Compound; Symmetry; System; Method; Remark; Result
TiRuPd2Si5; P3m1; -; PBEsol; -; formation energy per atom -0.40 eV per atom
Sc2Ge2O7; C2/c; -; r2SCAN; -; computed bandgap energy 5.05 eV
Ga3AlTeSe3; P3m1; -; PET-OMAD-S+D3(BJ) (machine-learned potential); -; bulk modulus K 37 GPa
CsRbPdSi2; P3m1; -; PET-OMat-S (machine-learned potential); without LO-TO splitting; highest phonon wavenumber at q = 0 (without LO–TO splitting) 636 cm⁻¹
Cs2SnF6; Fm-3m; in the Cs2GeF6 lattice; PBEsol; -; "average nearest-neighbor distance 2.249 angstrom; ⟨d⟩ from the Sn site to its 6 NNs 1.986 angstrom"
Al2SnSe; I-42d; -; LAK; -; volume per atom 28.0 Å³ per atom
FeSn5; I4/mcm; -; HSE06; -; volume per atom 24.6 Å³ per atom
Mo2CrTaN4; P-3m1; -; HSE12s; without LO-TO splitting; highest phonon wavenumber at q = 0 (without LO–TO splitting) 715 cm⁻¹